HSE06 hybrid DFT predicts that substitutional Ti on the Y site in orthorhombic YF3 (Pnma, no. 62) (remark: further charges may be stable) has an E(+1/0) - E_VBM of 4.18 eV, a donor ionization energy (+1/0) of 6.07 eV, an acceptor ionization energy (0/-1) of 6.87 eV, an E_CBM - E(0/-1) of 3.38 eV, an E(-1/-3) - E_VBM of 9.92 eV and an E_CBM - E(-1/-3) of 0.32 eV.
r²SCAN+rVV10 with HSE06 band edges predicts that substitutional Ho on the Cu site in NbCu2KSe4 (Ama2, no. 40) (Wyckoff site 4b, x = 0.25, y = 0.39, z = 0.25) (remark: 4f levels left out) has an E(+2/+1) - E_VBM of 0.96 eV, an E_CBM - E(+2/+1) of 1.25 eV, an E(+1/0) - E_VBM of 1.50 eV, a donor ionization energy (+1/0) of 0.72 eV, an acceptor ionization energy (0/-1) of 1.95 eV and an E_CBM - E(0/-1) of 0.26 eV.
r²SCAN with HSE06 band edges gives an In vacancy in InScF4 (C2/c, no. 15) an acceptor ionization energy (0/-1) of 1.15 eV and an E_CBM - E(0/-1) of 2.52 eV.
DD-RSH-CAM gives the Li interstitial in ZnBr2 (I41/acd, no. 142) (remark: further charges may be stable) an E(+1/0) - E_VBM of 5.51 eV and a donor ionization energy (+1/0) of 0.64 eV.
r²SCAN with HSE06 band edges gives substitutional Tb on the Ba site in barium tetragermanate-type BaSi4O9 (P321, no. 150) (remark: 4f levels left out) an E(+1/0) - E_VBM of 4.68 eV and a donor ionization energy (+1/0) of 1.77 eV.
r²SCAN with HSE06 band edges gives Li on Cd's site in Cu2CdGeTe2S2 (C2) an acceptor ionization energy (0/-1) of 0.04 eV and an E_CBM - E(0/-1) of 1.01 eV.
HSE06 hybrid DFT predicts that a S vacancy in ordered Cd0.25Zn0.75S (P-43m, no. 215) has an E(+2/0) - E_VBM of 1.53 eV and an E_CBM - E(+2/0) of 1.41 eV.
r²SCAN with HSE06 band edges gives the H interstitial in CuBaSeF (P4/nmm, no. 129) an E(+1/0) - E_VBM of 0.96 eV, a donor ionization energy (+1/0) of 1.58 eV, an acceptor ionization energy (0/-1) of 1.34 eV and an E_CBM - E(0/-1) of 1.20 eV.
r²SCAN with HSE06 band edges gives an Al antisite on the N site in Al7YN8 (Cm, no. 8) (2a site at (0.7, 0, 0.01)) an E(+1/0) - E_VBM of 2.67 eV, a donor ionization energy (+1/0) of 1.86 eV, an acceptor ionization energy (0/-1) of 3.14 eV, an E_CBM - E(0/-1) of 1.39 eV, an E(-1/-2) - E_VBM of 3.65 eV and an E_CBM - E(-1/-2) of 0.88 eV.
r²SCAN with HSE06 band edges predicts that substitutional Li on the Zn site in Be2ZnS3 (Fdd2, no. 43) (remark: further charges may be stable) has an acceptor ionization energy (0/-1) of 0.57 eV and an E_CBM - E(0/-1) of 3.54 eV.
PBE0 predicts that the Al-Al pair (Al_Zr–Al_Zr) in monoclinic ZrO2 (P21/c, no. 14) has an E(0/-2) - E_VBM of 2.20 eV.
r²SCAN with HSE06 band edges gives a Li vacancy in Al3LiCs2F12 (R-3m, no. 166) (remark: further charges may be stable) an acceptor ionization energy (0/-1) of 3.13 eV and an E_CBM - E(0/-1) of 6.49 eV.